PBEsol run on AgIn2SbTe2(100) (Cmc21), 13.7 Å thick film finished: CBM depth below vacuum = 4.08 eV
r2SCAN+rVV10 run on Pb3SSe2 (C2/c), (010) surface, 19.2 Å film finished: CBM depth below vacuum = 4.10 eV
r²SCAN run on Pb3SeTe2 (C2/c), (010) surface, 6.7 Å film finished: CBM depth below vacuum = 4.36 eV
LDA run on Cd2HgO3(010) (Imm2), 10.8 Å thick film finished: CBM depth below vacuum = 5.85 eV
HSE06+D3(BJ) run on Y2OBr2 (C2/m), two-dimensional structure, thickness 1 layer (remark: doubtful: this k-mesh is coarse for a metal) finished: CBM depth below vacuum = 3.98 eV
HSE12 run on CuBiSeTe, neutral Se antisite on the Te site in a sheet, 32 atoms per supercell finished: CBM depth below vacuum = 4.55 eV
HSE06 run on Ag2ZnSiO4(100) (I-4), 12.4 Å thick film finished: CBM depth below vacuum = 5.10 eV
PBEsol run on MgBeSe2(010) (Cm), 7.7 Å thick film finished: CBM depth below vacuum = 3.17 eV
HISS run on TiSe2 (Fd-3m), (001) surface, 10.0 Å film finished: CBM depth below vacuum = 5.33 eV
HSE06 run on CsLiCdTe2(100) (I-4m2), 4.6 Å thick film finished: CBM depth below vacuum = 2.29 eV
r2SCAN+D4 run on Hg3Zn2Te5(11-20) (R3m), 9.0 Å thick film finished: CBM depth below vacuum = 3.94 eV
PBEsol run on ZrTiS4, Hf on the Zr site in a sheet, site fraction 1/6 finished: CBM depth below vacuum = 5.71 eV